DFT results

- α-cristobalite SiO2(101) with 4.9 single silanols per nm², band of the O-H stretch of hydrogen-bonded OH bonded to Si (the higher in wavenumber of 2 such; one mode per cell) at the reacting site after the step Si-O-H* + HfCl4 → Si-O-HfCl3* + HCl (earlier: SiCl4 binds at O-H and loses Cl as HCl, then H2O replaces the grafted group's Cl with OH, releasing HCl (three times)), 1.6 nm² cell: r2SCAN+rVV10 (remark: such values missed their lab check in r2SCAN+rVV10; the product may have lower forms) ν̃_harm 3564 1/cm, harmonic frequency ω of the deuterated analog (D for H) 2597 1/cm